First-principles data

La3Pd in Cmcm, no. 63
functional: PET-OMat-S (machine-learned potential)
bulk modulus: 31 GPa

Ba2Ag in I4/mmm, (101) surface, 11.7 Å film
functional: r2SCAN
mean distance to the closest neighbouring atom: 3.328 Å
film thickness measured between the outermost atomic centers: 10.95 Å
shortest nearest-neighbor distance: 3.297 Å

AuCu2S4Sb in I-42m, no. 121
functional: PBEsol
D(E) averaged from about 0.4 eV below to about 0.4 eV above EF: 0.330 states/eV per atom

InSn4Sr in Immm, no. 71, V_Sr^0 center, 24-atom cell, μi = μi(pure element)
functional: r²SCAN+SOC
remark: doubtful: it includes the strain energy of another functional's geometry
E_form: 2.93 eV

ordered In0.8Ga0.2As0.4Sb0.6 in Imm2, no. 44, (010) surface, film thickness 8.9 Å
functional: LDA
calculated lowest direct band-gap energy E_dir: 0.276 eV

Ba4BrHN2 in R-3m, no. 166
functional: HSE06
calculated lowest direct band-gap energy E_dir: 2.070 eV

AlGaTe3 in Cc, no. 9
functional: r2SCAN
direction-averaged hole mass mh (harmonic mean): 0.357 m_0

C3TiZr2 in I4/mmm, no. 139, W_Ti center, substitution level 1/5
functional: r²SCAN+SOC
D(E) averaged from about 0.4 eV below to about 0.4 eV above EF: 0.191 states/eV per atom

Al2Mg3Se6 in R3, no. 146, Al_Mg^0 center, 33-atom cell, μi = μi(pure element)
functional: r2SCAN
E_form: 2.55 eV

Br6CrMgRb in P312, no. 149, (11-20) surface, film thickness 10.0 Å
functional: r2SCAN
IP: 6.84 eV

Al5GeRu4 in Cmmm, no. 65
functional: PET-OMat-S (machine-learned potential)
bulk modulus: 177 GPa

Se10Sn3Ti2 in C2/m, no. 12, 2D form, 2 layers thick
functional: HSE06+D3(BJ)
calculated bandgap: 0.00 eV

Ac2MnO2Se2 in P-1, no. 2
functional: HSE06
unit-cell parameter a: 4.097 Å
unit cell dimension b: 6.254 Å
lattice parameter c: 6.963 Å

Mg2Cr2O7, (110) film, about 15 Å thick (on the ordered crystal's own axes), with S for the outermost O
functional: PBEsol
mean distance to the closest neighbouring atom: 1.798 Å
thickness between the outermost atoms: 15.39 Å
nearest-neighbour distance from a substitution site to the rest of the slab: 2.078 Å

AlIn5P4Sb2 in P1, no. 1
functional: SG4
calculated electronic gap between occupied and empty levels: 0.141 eV

In5Rh in Pmma, no. 51, Zn_In center (site 1 of 4), substitution level 1/20
functional: r2SCAN
unit-cell parameter a: 8.874 Å
unit cell dimension b: 4.095 Å
lattice parameter c: 7.347 Å
average bond length at the dopant site (2 nearest neighbors): 2.603 Å
relative change in volume per atom: -1.899 %